DFT results

Ca₄PCl₅ in C2/m by DFT (LDA) => atomic volume 25.2 Å^3/atom